DFT results

formula, symmetry, case, functional, remark, result
clean W(110) surface, -, "N atom (bonded to 2 C and Zr) of intact adsorbed Zr(NMe2)4, 0.88 nm⁻² coverage", r2SCAN on r2SCAN+rVV10 geometries, "at best metastable, as a reacted form is lower", ground-state Bader charge of N -1.27 e
amorphous In-Ga mixed oxide with a molar In-to-Ga ratio of 3:1, -, "In atom (bonded to 6 O; to 5 O without the defect; 3.99 Å from the defect) at an O vacancy holding one H (charge -1; as H on metal; the missing O was bonded to 3 In and 1 Ga; nearest metals In at 2.1 Å, In at 2.2 Å, Ga at 2.5 Å, In at 2.7 Å and In at 3.6 Å)", HSE06 on r2SCAN geometries, "such values missed their lab check, which had only other elements; a learned potential made the glass; it may ionize in a larger cell; metals trap two of the electrons, and in HSE06 such forms are almost never as stable as charge +1", ¹¹⁵In nuclear quadrupole coupling constant (C_Q) -229 MHz
Si (silicon), -, "Au–H complex (Au_Si–Hᵢ), energetically preferred configuration in each charge state", HSE, -, "algebraically smallest eigenvalue of P_ij, the elastic dipole tensor, in the +1 charge state with E_F at the valence-band edge (positive if the crystal expands) -3.7 eV; intermediate principal component of the defect elastic dipole in charge state +1, Fermi energy at the valence-band maximum, positive for a defect that expands the host 4.1 eV; P_1 in the +1 charge state for E_F = E_v (elastic dipole principal values ordered P_1 ≥ P_2 ≥ P_3, positive for dilatation of the crystal) 11.9 eV"
second transition state in the aqueous cleavage of the Si-N bond of Si(CH₃)₂(NH₂)-NHSiH₃ (a cluster model of SiCN) by OH⁻ with N(CH₃)₄⁺, -, "3 further explicit waters, etchant at 1 mol/L, its parts already together, associative path; at this point: Si-N breaks and H transfer", ωB97M-V/SMD//B3LYP-D4, -, Wiberg bond order between the central Si and the leaving N 0.37; intrinsic atomic orbital (IAO) charge on the Si center 1.59 e; q_IAO(leaving N) -1.07 e
low quartz (silica), -, "F–vacancy complex (F_O–V_O), net spin moment: 0 μB for charge +1, 1 μB for charge 0", HSE, -, "mass-weighted lattice relaxation ΔQ between the +1 and 0 charge states 4.71 amu^½ Å; max. atomic displacement, +1/0 0.75 Å"
α-alumina, R3̄c, "La–Cu complex (La_Al–Cuᵢ), charge 0, spin 1/2, about C1 symmetry, nucleus: Al with 5 O at 1.81 to 1.99 Å and 1 Cu at 2.17 Å, 2.17 Å from the atom with the most spin", DD-PBE0 on HSE06 geometries, this charge is never the stable one; the isotropic part lacks core polarization, isotropic component of the aluminum-27 hyperfine interaction 579 MHz; ²⁷Al anisotropic hyperfine constant b (A∥ = a + 2b) 27.4 MHz
antipolar orthorhombic (Pbca) HfO2 with Sc on 6.25% of the cation sites and compensating vacancies on 1.56% of the O sites, -, "clamped to the polar phase's (001) plane at +3% biaxial strain, in its own lowest orientation, one quasi-random Hf30Sc2O63 cell", GGA-PBEsol, not checked against measurements, relative energy with respect to the ferroelectric Pca2_1 film -28.5 meV per formula unit
Ir(MeCp)(cod) adsorbed on Ir(111) precovered with 3.7 N per nm², -, "1.61 nm² cell, cod: 1,5-cyclooctadiene", optB88-vdW//rev-vdW-DF2, the same calculation in rev-vdW-DF2 missed its lab check on clean surfaces, adsorption energy (negative values indicate binding) -1.49 eV; change in adsorption energy relative to the clean surface (positive = weaker binding) -0.13 eV
gas-phase dissociation IrCp(CO)(NCMe) → IrCp(NCMe) + CO, -, NCMe: acetonitrile, PBE0-D3(BJ)//ωB97X-D3(BJ), not checked against measurements, D_0 1.86 eV
amorphous Ga-Zn oxide (Ga:Zn = 1:5), -, "O atom (bonded to 1 Ga and 2 Zn; 3.54 Å from the defect) at an O vacancy (charge 0; the missing O was bonded to 1 Ga and 2 Zn; nearest metals Zn at 1.6 Å, Zn at 1.6 Å, Ga at 1.6 Å, Zn at 3.2 Å and Zn at 3.4 Å)", r²SCAN, such values missed their lab check; a learned potential made the glass, ¹⁷O quadrupolar coupling constant C_Q 4.23 MHz; η_Q 0.23
amorphous InGaZnO_x (In/Ga/Zn molar ratio 2/3/1), -, "O atom (bonded to 4 In; 3.73 Å from the defect) at an O vacancy (charge +2; the missing O was bonded to 2 In, 1 Ga and 1 Zn; nearest metals In at 2.3 Å, In at 2.6 Å, Zn at 2.7 Å, Ga at 2.7 Å and In at 3.4 Å)", r²SCAN, such values missed their lab check; a learned potential made the glass, ¹⁷O quadrupolar coupling constant C_Q -1.65 MHz; η_Q 0.49
Al(CH3)2 adsorbed on Al-terminated RuAl(100) precovered with 14.9 F per nm², -, 1.07 nm² cell, rev-vdW-DF2, this method missed its lab check on clean surfaces; the surface itself rearranges, formation energy referenced to solid Al and gas-phase CH₄ and H₂ -1.03 eV
amorphous In-Ga mixed oxide with a molar In-to-Ga ratio of 1:5, -, "O atom (bonded to 1 In and 2 Ga; 3.66 Å from the defect) at interstitial H (charge -1; as a hydroxyl; nearest metals Ga at 2.3 Å, Ga at 2.5 Å, Ga at 2.6 Å, Ga at 2.7 Å and Ga at 2.9 Å)", HSE06 on r2SCAN geometries, "such values missed their lab check; a learned potential made the glass; metals trap two of the electrons, and in HSE06 such forms are almost never as stable as charge +1; includes a lasting rearrangement of the glass", ¹⁷O quadrupolar coupling constant C_Q 5.40 MHz
O_i near the SiO₂/Si₃N₄ interface, -, "d = 1.5 Å from interface 2 into the a-Si₃N₄, q = +2: bonded to 3 Si, q = -2: bonded to 2 Si, Fermi level at the valence-band maximum of amorphous Si₃N₄, relative to O₂ molecules", HSE, one site in one model; includes a wider rearrangement of the stack; the defect moves or rebonds away from this site; not checked against measurements, defect formation energy E_f for q = +2 -0.26 eV; defect formation energy E_f for q = +1 -0.38 eV
the reaction Al(CH3)3* → Al(CH3)2* + CH3* on Al/Co-terminated CoAl(110) precovered with 3.3 CH2CHCH2 per nm², -, 0.91 nm² cell, rev-vdW-DF2, "this method missed its lab check on clean surfaces' barriers; only an estimate, as no saddle converged; DFT didn't follow the whole path", "intrinsic activation energy of the surface step, from the adsorbed reactant 0.51 eV; activation barrier for the back reaction starting from separately adsorbed products 1.44 eV; transition-state energy relative to the gas-phase reactant -0.43 eV"
Si-O bond breaking by H2O in the water-solvated Si(OH)₂F-OSi(OH)₃ cluster model of SiO₂, -, "microsolvated by 6 additional waters, in pure water, associative channel", r2SCAN-D4/SMD//B3LYP-D4, this method missed its lab check, Gibbs free energy barrier at 25 °C (largest rise from the reactants or any preceding minimum) 47.4 kJ mol⁻¹; base-10 logarithm of the per-bond Eyring rate (s⁻¹) in neat water at 25 °C 4.5